Computed values

Task: estimate the r²SCAN result for Y6ZnAl5 [#65].
Answer: computed band gap 0.00 eV

Task: estimate the HSE06 result for Co3Ti3Te2O16 [#8].
Answer: computed band gap 1.69 eV

Task: estimate the HSE06 result for Ba2Zr7O16 [#148].
Answer: computed band gap 5.43 eV

Task: estimate the r²SCAN result for Hf5ZrRu6 [Cmmm].
Answer: computed band gap 0.00 eV

Task: estimate the r²SCAN result for Mg7Ga2Al2 [#12].
Answer: computed band gap 0.00 eV

Q: What does HSE06 give for AgVP2Se6 [#1]?
A: The computed band gap is 1.53 eV.

Task: estimate the HSE06 result for scandium(III) telluride (Sc2Te3) [#15].
Answer: computed band gap 0.51 eV

Q: What does HSE06 give for C23H16S [#2]?
A: The computed band gap is 3.04 eV.

Task: estimate the r2SCAN+U result for Sr2NiRhO6 [#225].
Answer: computed band gap 0.45 eV

Task: estimate the HSE06 result for CaMg30MnO32 [#123].
Answer: computed band gap 4.36 eV

Task: estimate the HSE06 result for Sc6Ge2Se3S [#12].
Answer: computed band gap 0.00 eV

Q: What does HSE06 give for Pa2Pu3ZrN6 [#12]?
A: The computed band gap is 0.00 eV.

Q: What does HSE06 give for Sc6SiS4 [Cmcm]?
A: The computed band gap is 0.00 eV.

Q: What does HSE06 give for CeFeBr6 [#162]?
A: The computed band gap is 2.00 eV.

Q: What does HSE06 give for SnIr3Te5 [#10]?
A: The computed band gap is 0.00 eV.

Q: What does HSE06 give for CdAl2Te2Se2 [#1]?
A: The computed band gap is 2.61 eV.

Q: What does HSE06 give for BaAs2 [#14]?
A: The computed band gap is 0.92 eV.

Task: estimate the r²SCAN result for CsAg2Hg2F7 [#139].
Answer: computed band gap 0.00 eV

Q: What does HSE06 give for Sr8P5Br [#82]?
A: The computed band gap is 2.24 eV.

Q: What does HSE06 give for Cs2Mg2S3 [C2/m]?
A: The computed band gap is 3.47 eV.

Q: What does HSE06 give for Cu3O2Cl2 [#2]?
A: The computed band gap is 2.65 eV.

Task: estimate the HSE06 result for RaSrMgP2 [#36].
Answer: computed band gap 1.59 eV

Q: What does r2SCAN+rVV10 give for Sr2OBr2 [#72]?
A: The computed band gap is 3.92 eV.

Task: estimate the HSE06 result for EuCoOS [#186].
Answer: computed band gap 0.67 eV